DFT results

Crystal; Symmetry; Functional; Cell volume per atom [Å^3/atom]
Ru2TaZr; Fm-3m, #225; r2SCAN; 16.4
CaC2-type C2Lu; -; r2SCANh; 12.7